DFT results

[RPBE at r2SCAN's lattice] monoclinic IGZO (space group P2/m), complex of zinc-site magnesium and gallium-site silicon (Mg_Zn–Si_Ga), ordered rows of Ga and Zn, defect charge +1, C1 point symmetry: average Si–O bond length over 4 bonds to the defect Si = 1.677 Å
[r²SCAN] monoclinic HfO2 (space group P21/c), Si on Hf's site next to Si on Hf's site, charge -2, C1 symmetry: mean Si–O distance over 4 neighbors of the defect Si with the shorter nearest-O distance = 1.673 Å, average distance to 3 neighbouring O atoms from the defect Si whose closest O is further away = 1.776 Å, net μ_spin = 0 μ_B